First-principles data

zinc blende ZnO with Ce on 2.08% of the cation sites and compensating vacancies on 2.08% of the cation sites, stress-free, one quasi-random Zn46CeO48 cell by DFT (LDA) (remark: the same calculation in HSE06 missed its lab check) → calculated band gap (counting any defect levels) 0.8 eV
amorphous indium-zinc oxide (1:2 In:Zn), O atom (neighbours Zn at 2.02 Å (which has 4 O), Zn at 2.06 Å (4 O), Zn at 2.08 Å (4 O), In at 2.13 Å (5 O); 2.32 Å from the defect) at an O vacancy (charge +2; the missing O was bonded to 3 In and 2 Zn; nearest metals Zn at 2.2 Å, In at 2.4 Å, In at 2.4 Å, Zn at 2.4 Å and In at 2.6 Å) by r²SCAN with half a core hole (remark: such values missed their lab check; a learned potential made the glass) → shift of the onset of the O K-edge absorption (relative to the same atom without the defect) 0.35 eV, shift of the centroid of the O K-edge absorption (relative to the same atom without the defect) -0.24 eV
reconstructed m-HfO$_{2}$(001) (initially bare) with 2.8 per nm² of O→2 Br substitutions, recoil ejection of HfBr2 from the surface, kick along the outward normal to the group HfBr2 as a whole with ligands that it shared with its neighbours, which has 3 Hf-O and 2 Br-Hf bonds to the surface and whose Hf lies 2.47 Å below the highest atom, 1.06 nm² cell at 0 K by DFT (r2SCAN) → mean length of its Hf-O bonds to the surface (before the kick) 1.99 Å, mean length of its Br-Hf bonds to the surface (before the kick) 3.00 Å, mean Hf-Br bond length within the group (before the kick) 2.62 Å, total Bader charge of the group (before the kick) 1.18 e, Bader charge of the kicked Hf (before the kick) 2.44 e, mean Bader charge of the Hf bonded to it (before the kick) 2.55 e
cubic ZnSe, zinc-site lithium neighboring zinc-site lithium ($\mathrm{Li_{Zn}}$–$\mathrm{Li_{Zn}}$), charge 0, Cs symmetry, local vibrational mode: the 3rd highest of 4 by DFT (r2SCAN) → share of the mode's kinetic energy (on the defect's Li with the shorter distance to its nearest Se) 0.94, angle of the motion from a ⟨100⟩ direction (for the defect's Li with the shorter distance to its nearest Se) 0 degrees
ZnO (wurtzite), Sc content 12.5% of cation sites, compensating cation vacancies 6.25% of cation sites, stress-free, one quasi-random Zn39Sc6O48 cell, uniform polarization reversal through the layered hexagonal structure by DFT (PBEsol) (remark: the same calculation in r2SCAN+rVV10 missed its lab check; real films switch at far lower fields) → intrinsic coercive field from the path's steepest slope (forward) 9.8 MV/cm, intrinsic coercive field from the path's steepest slope (backward) 6.0 MV/cm
α-cristobalite SiO$_{2}$(101) with 4.9 Q³ silanols/nm², S atom (in C2H6OSSb; bonded to H and Sb) of the adsorbed product of the step O-Sb(OEt)2* + H2S → O-Sb(OEt)(SH)* + EtOH (earlier: Sb(OEt)3 binds at O-H and loses OEt as EtOH), coverage 0.61 per nm² by PBEsol ΔSCF on r²SCAN+rVV10 geometries (remark: its lab check passed, but had no case like this; the product may have lower forms; less sure, as electrons probably drifted into a level that the hole pulls down) → core-level S 2p3/2 binding energy (from the vacuum level of the adsorbate-free surface, calibrated to one measured line) 168.34 eV
the reaction IrCp(CO)2* → Ir(CO)2* + (Cp)* on Ir(211) precovered with 5.5 H per nm², 1.82 nm² cell by harmonic transition-state theory on RPBE//rev-vdW-DF2 (remark: the saddle is mainly another motion than the bond's breaking; may be too fast, as any rise to the separated fragments isn't counted) → log10 of the reaction probability per collision from the gas (300 °C, if the layer doesn't block it) 0.0
ordered Ga$_{0.125}$Al$_{0.875}$N (Cm, No. 8), aluminum-site rhenium ($\mathrm{Re_{Al}}$), an ordered alloy, on the 4b site with 4 N neighbours at a mean 1.89 Å by G₀W₀@r²SCAN + r²SCAN relaxation energies (remark: spin-orbit coupling matters here, and is left out; less sure for a partly filled d or f shell; a charge may not be stable; an unsure finite-size correction; the host's gap may be too narrow; not converged with the cell's size; not checked against measurements) → transition level above valence band (+4/+3) 0.23 eV
bare Cu(111) slab, Co atom (in C11H10Co2O5; bonded to 5 C, and to Cu of the surface) of the adsorbed product of the step CCTBA → CO* + C11H10Co2O5* (CCTBA dissociates at its Co-C bond), coverage 1.14 per nm² by r²SCAN on r²SCAN+rVV10 geometries (remark: the product may have lower forms) → Bader charge of Co (ground state) 0.50 e, Bader charge of Co (with the core hole, counting its charge) 0.39 e, adsorbate's gain of Bader electrons with the core hole (which overstates the charge transfer) 0.92
4H-SiC (P63mc), vacancy of Si next to interstitial H, on the hexagonal site of Si, net spin 1 μB at charge 0 and 2 μB at charge -1 by hybrid DFT (HSE06) (remark: may be a broken-symmetry spin state; the spin is unsure; such values missed their lab check) → relaxation energy (charge 0, from the geometry of charge -1) 0.27 eV, Huang Rhys factor (charge 0, from the geometry of charge -1) 4.1, effective phonon energy (charge 0, along the 0/-1 configuration coordinate) 54 meV, relaxation energy (charge -1, from the geometry of charge 0) 0.27 eV, Huang Rhys factor (charge -1, from the geometry of charge 0) 4.1, effective phonon energy (charge -1, along the 0/-1 configuration coordinate) 54 meV
pristine (110) facet of GaP, reaction SbH3(g) → SbH2* + H* (dissociative adsorption; SbH2 goes to the Ga atom and H to the P atom) at two bonded surface atoms (bare Ga and bare P), 1.25 nm² cell by r²SCAN+rVV10 (remark: not checked against measurements) → adsorption energy before reaction (negative if bound) -0.73 eV, reaction energy (from the separated reactants to the product) -1.14 eV
reaction Ni(CH$_{2}$CHCH$_{2}$)$_{2}$* → Ni(CH$_{2}$CHCH$_{2}$)(CH$_{2}$CCH$_{2}$)* + H* on Ni-terminated δ-Ni$_{2}$Si(100) (axes b < a < c) precovered with 2.9 CH$_{2}$CHCH$_{2}$ per nm², 1.05 nm² cell by harmonic transition-state theory on RPBE//rev-vdW-DF2 (remark: the layer rearranges into a higher form than its reference, and a lower one may exist; may be too fast, as any rise to the separated fragments isn't counted; the reactant is unbound in this method, so this means little) → log10 of the forward rate constant in s⁻¹ (200 °C) 0.4, log10 of the forward rate constant in s⁻¹ (300 °C) 2.5, log10 of the forward rate constant in s⁻¹ (400 °C) 4.0
PdSi (Pnma), free-standing 0.57 nm diameter [010] nanowire, 6 atoms per repeat, as Pd3Si3, 300 K, current along the wire by DFT (r2SCAN) (remark: not checked against measurements) → ballistic conductance (Fermi level shifted by -0.2 eV) 2.42 G₀, ballistic conductance (Fermi level shifted by -0.1 eV) 1.89 G₀, ballistic conductance (Fermi level shifted by +0.1 eV) 2.61 G₀, ballistic conductance (Fermi level shifted by +0.2 eV) 3.03 G₀
amorphous multicomponent oxide with In, Ga and Zn cations in a mole ratio of 1:2:1, O atom (of those within 4 Å) whose 1s level changes most at an O vacancy (charge +2) by DFT (r2SCAN) (remark: such values missed their lab check; a learned potential made the glass; some sites aren't minima in HSE06; some sites include a lasting rearrangement of the glass) → size of the quadrupole coupling C_Q of ¹⁷O (mean over 34 sites) 4.23 MHz, size of the quadrupole coupling C_Q of ¹⁷O (lowest of 34 sites) 1.32 MHz, size of the quadrupole coupling C_Q of ¹⁷O (highest of 34 sites) 6.62 MHz, scatter (1σ) of the size of the quadrupole coupling C_Q of ¹⁷O (over 34 sites) 1.49 MHz, size of the quadrupole coupling C_Q of ¹⁷O (mean over the 6 sites where it's bonded to 2 Ga and 1 Zn) 5.32 MHz, size of the quadrupole coupling C_Q of ¹⁷O (mean over the 3 sites where it's bonded to 2 Ga and 2 Zn) 3.80 MHz
tin interstitial in amorphous Ru$_{50}$Zr$_{50}$, relaxed from the largest voids, mean over sites by PBEsol on r²SCAN geometries (remark: not checked against measurements; a learned potential made the glass; other atoms move most in some hops) → solution energy at the easiest hop's saddle (against bulk Sn) 0.96 eV
SiH(SiH$_{3}$)$_{2}$-SiH$_{3}$ silicon model cluster with its Si-Si bond oxidized by H$_{2}$O$_{2}$ + H$_{3}$O⁺ in aqueous solution, 3 further explicit waters, etchant at 1 mol/L, its parts already together, one-step oxidation by PBE0-D3(BJ)/SMD//B3LYP-D4 (remark: this method missed its lab check; the change with temperature is unreliable) → log10 of the Eyring rate per bond in s⁻¹ (80 °C, 1 mol/L of preassociated etchant) -7.5
Mo(110)-(2×1) with 0.5 ML of O in threefold hollow sites, C atom (in C3H7O; bonded to H, O and 2 C) of reacted Ti(OiPr)4 (split into C9H21O3Ti (on Mo and O) and C3H7O (on Mo)), coverage 0.55 per nm² by PBEsol ΔSCF on r²SCAN+rVV10 geometries (remark: its lab check passed, but had no case like this; other products may be lower) → core-level C 1s binding energy (from the Fermi level, calibrated to one measured line) 286.19 eV
amorphous indium-zinc oxide (1:1 In:Zn), O atom (bonded to 2 In and 1 Zn; 3.52 Å from the defect) at an O vacancy holding one H (charge +1; as H on metal; the missing O was bonded to 3 In; nearest metals In at 1.9 Å, In at 2.3 Å, In at 2.6 Å, Zn at 3.3 Å and Zn at 3.3 Å) by DFT (r2SCAN) (remark: such values missed their lab check; a learned potential made the glass; includes a lasting rearrangement of the glass) → quadrupole coupling C_Q of ¹⁷O 5.28 MHz, field-gradient asymmetry η 0.33
α-Al2O3 (R-3c), Ca on Al's site next to Ga on Al's site, charge -1, atom: Ca with 6 O at 2.08 to 2.29 Å, part of the defect by HSE06 ΔSCF on r²SCAN geometries (remark: such values missed their lab check, which had only other elements) → core-level Ca 2p binding-energy shift (relative to Ca on Al's site at charge -1) 0.03 eV
the reaction Hf(cyclo[C(CH2)CHCHCHCH])* → Hf* + cyclo[C(CH2)CHCHCHCH]* on Si-terminated HfSi(210) (axes b < c < a) by r²SCAN+rVV10//rev-vdW-DF2 (remark: this method puts whole depositions too far uphill) → reaction energy (each species adsorbed separately) 2.10 eV
rearranged form of amorphous InGaZnO4 with OH, then modified (added HCl: 1.7 per nm²), recoil ejection of Cl from the surface, kick along the outward normal to the Cl atom, which has 1 Cl-Ga bond to the surface and is outermost, 1.16 nm² cell at 0 K by HSE06 on r²SCAN geometries (remark: not checked against measurements; a learned potential made the glass) → frozen-atom removal energy (to take neutral Cl far away with every atom frozen) 4.60 eV
BH$_{3}$* dissociation to BH$_{2}$* + H* at the (100) surface of rhodium by RPBE//rev-vdW-DF2 (remark: not checked against measurements) → reaction energy (each species adsorbed separately) -0.39 eV
amorphous In-Zn oxide (In:Zn = 2:1), O atom (neighbours Zn at 1.90 Å (which has 4 O), In at 2.18 Å (5 O), In at 2.22 Å (6 O), In at 2.40 Å (6 O)), defect-free, quenched sample 7, 1 eV broadening, energy scale calibrated to ZnO's measured peak by r²SCAN with a full core hole (remark: such values missed their lab check; a learned potential made the glass) → onset of the O K-edge absorption (where the cross-section reaches 0.25 Mb) 531.64 eV, centroid of the O K-edge absorption (over 528 to 548 eV) 538.18 eV, peak energy of the O K-edge absorption (1st of 4 peaks) 533.3 eV, peak energy of the O K-edge absorption (2nd of 4 peaks) 535.4 eV, peak energy of the O K-edge absorption (3rd of 4 peaks) 536.8 eV, peak energy of the O K-edge absorption (4th of 4 peaks) 544.8 eV
anatase TiO$_{2}$, interstitial bromine ($\mathrm{Br_{i}}$) diffusion, path: the lowest for long-range travel within one plane, charge -1 by DFT (PBEsol) (remark: not checked against measurements) → migration barrier 0.75 eV, migration volume (positive if pressure raises the barrier) -5.4 Å³, slope of the migration barrier with tensile biaxial strain in the (001) plane -83 meV/%, slope of the migration barrier with tensile strain under uniaxial stress along [100] (minimum over orientations) -92 meV/%, slope of the migration barrier with tensile strain under uniaxial stress along [100] (maximum over orientations) 23 meV/%
ordered Mg$_{0.5}$Zn$_{0.5}$Se (P-4m2, No. 115), zinc-site gold ($\mathrm{Au_{Zn}}$), an ordered alloy by r²SCAN+rVV10 with HSE06 band edges (remark: such peaks were too low in GaN; this method missed its lab check on levels) → emission peak if radiative (electron capture at charge 0) 1.53 eV
Int2 (SiF$_{3}$-N(CH$_{3}$)$_{2}$ + HF, Si–N cleavage, SiCN cluster model, aq.), 3 further explicit waters, etchant at 1 mol/L, associative path; at this point: adduct by ωB97M-V/SMD//B3LYP-D4 → Si-N Wiberg bond order (bond to the leaving group) 0.47, intrinsic atomic orbital charge on the central Si 2.05 e, intrinsic atomic orbital charge on the leaving N -0.50 e
Si-substituted cubic SrTiO$_{3}$ (Pm-3m) ([Si] = 1.0×10²¹ cm⁻³, 6.25% of Ti sites), periodic array of neutral dopants, at the undoped r2SCAN lattice, no spin-orbit coupling by DFT (r2SCAN) (remark: not checked against measurements) → band velocity relative to the undoped band's (corrected for the array's band folding, conduction band, at the level that one electron per dopant would reach) 0.97, spectral weight kept by the unfolded band (conduction band, at the level that one electron per dopant would reach) 84 %, share of the band on Si (conduction band, at the level that one electron per dopant would reach) 0.1 %, share of the band on the replaced atom before doping (conduction band, at the level that one electron per dopant would reach) 6.1 %
the reaction Pt(CH3)2(Cp)* → Pt(CH3)(Cp)* + CH3* on Pt(111) by harmonic transition-state theory on RPBE//rev-vdW-DF2 (remark: an adsorbate's ring lies on the surface, and has nearly left its metal) → log10 of the forward rate constant in s⁻¹ (200 °C) 4.2, log10 of the forward rate constant in s⁻¹ (300 °C) 5.6, log10 of the forward rate constant in s⁻¹ (400 °C) 6.6, log10 of the backward rate constant in s⁻¹ (300 °C, per site at unit coverages) 2.5
added fluorine atom in amorphous Ru$_{80}$P$_{20}$, mean over cells by DFT (r2SCAN) (remark: not checked against measurements; leaves out a cell with no converged saddle; a learned potential made the glass) → zero-point correction to the activation energy of permeation (from F2 gas) 0.02 eV
amorphous gallium-zinc oxide (1:1 Ga:Zn), Zn atom (bonded to 4 O; 3.77 Å from the defect) at an O vacancy holding two H (charge +2; as one H on metal and a hydroxyl; the missing O was bonded to 1 Ga and 2 Zn; nearest metals Ga at 1.7 Å, Zn at 2.1 Å, Zn at 2.1 Å, Zn at 2.9 Å and Zn at 3.8 Å) by HSE06 on r²SCAN geometries (remark: such values missed their lab check; a learned potential made the glass) → quadrupole coupling C_Q of ⁶⁷Zn -13.2 MHz
bare W(110) slab, Ti atom (in C4H12N2Ti; bonded to 2 N, and to 3 W of the surface) of the adsorbed product of the step Ti(NMe2)3* → Ti(NMe2)2* + NMe2* (earlier: Ti(NMe2)4 dissociates at its bond to NMe2), coverage 0.88 per nm² by r²SCAN ΔSCF on r²SCAN+rVV10 geometries (remark: its lab check passed, but had no case like this; its calibration, in a metal, may not carry over; the product may have lower forms; less sure for a transition metal in a compound) → core-level Ti 2p3/2 binding energy (from the Fermi level, calibrated to one measured line) 454.05 eV
TaN (P-6m2, No. 187), nitrogen-site rhodium ($\mathrm{Rh_{N}}$) by DFT (r2SCAN) → Bader charge of Rh -1.09 e, magnetic moment of Rh 0 μB, relaxation volume 15.3 Å³, shortest Rh-Ta distance 2.38 Å, shortest Rh-N distance 2.94 Å